First-principles data

GGA-PBEsol predicts that Ag2GeS2Te (space group Cmc21) has a hole effective mass m_h* harmonically averaged over directions of 0.128 mₑ.
LMBJ predicts that KLiCdO2 (space group C2/m) (remark: doubtful) has a hole effective mass m_h* harmonically averaged over directions of 2.634 mₑ.
LDA gives SnPt3S8 (space group C2/m) (+2.4% biaxial strain in the (100) plane) a hole effective mass m_h* harmonically averaged over directions of 0.903 mₑ.
MS2 predicts that Ga4Al2PSb5 (space group P3m1) (remark: doubtful: the gap is so narrow that the bands may be inverted) has a hole effective mass m_h* harmonically averaged over directions of 0.142 mₑ.